DFT results

Formula & Symmetry & Case & Functional & Remark & Classical electron-capture energy barrier from the crossing of the configuration-coordinate curves, initial charge -2 [eV] & Marcus-theory energy barrier to electron capture, initial charge -2 [eV] \\
\hline
monoclinic HfO$_2$ & P2$_1$/c & nearest-neighbor F$_{\mathrm{i}}$–Ca$_{\mathrm{Hf}}$ pair, total magnetic moment 1 μB for q = -2 and 0 μB for q = -3, metastable configuration at q = -3 & HISS & one charge is never the lowest (negative U); such barriers missed their lab check, and real ones can be far lower & 0.38 & 0.52 \\